When a short-circuited TiN(111)/Al0.67Sc0.33N(0001)/TiN(111) capacitor with a wurtzite film and Ti-terminated electrodes (8 cation planes thick, ordered alloy with zigzag chains of the rarer cation, rock-salt TiN strained to fit the film, abrupt single-domain model, with 1/3 N removed and 1/3 O added for each outermost cation at its top interface, polarized away from the top interface) is calculated with LDA on r2SCAN+rVV10 geometries (remark: not checked against measurements; the electrode is strained by up to 5.6%; includes any change in the interface's reconstruction), the change in total energy upon N replacement at the stoichiometric interface, relative to N2 and O2 at 0 K, uncorrected is -2.00 eV per N replaced.